Simulation summary

Al3 Cu1 Hf2(010) [#8], film 4.3 angstroms in thickness
functional: DFT-PBEsol
mean density of states in a window of roughly ±0.2 eV centred on E_F: 0.847 states/eV per atom

O4 V1 W1(100) [#65], film 10.0 angstroms in thickness
functional: DFT-PBE
mean density of states in a window of roughly ±0.2 eV centred on E_F: 0.427 states/eV per atom
spin polarisation near the Fermi level: 55.64 %

LiAl3 [I4/mmm]
functional: DFT-r2SCAN
mean density of states in a window of roughly ±0.2 eV centred on E_F: 0.313 states/eV per atom
average Fermi velocity: 11.59 10⁵ m/s

B1 HfN(001), film 6.7 angstroms in thickness
functional: DFT-PBEsol
mean density of states in a window of roughly ±0.2 eV centred on E_F: 0.319 states/eV per atom

6R-TaSe2, 2D sheet, 2-layer
functional: PBE+D3(BJ)
mean density of states in a window of roughly ±0.2 eV centred on E_F: 0.687 states/eV per atom

2H-Ag
functional: DFT-PBEsol
mean density of states in a window of roughly ±0.2 eV centred on E_F: 0.281 states/eV per atom
average Fermi velocity: 13.29 10⁵ m/s

α-Al(001), film 22.2 angstroms in thickness
functional: DFT-PBE
remark: doubtful: the k-mesh, or the interpolation on it, may be too coarse
mean density of states in a window of roughly ±0.2 eV centred on E_F: 0.439 states/eV per atom

Fe2 Ge2 La1(100) [#139], film 10.2 angstroms in thickness
functional: optB88-vdW
remark: doubtful
mean density of states in a window of roughly ±0.2 eV centred on E_F: 1.451 states/eV per atom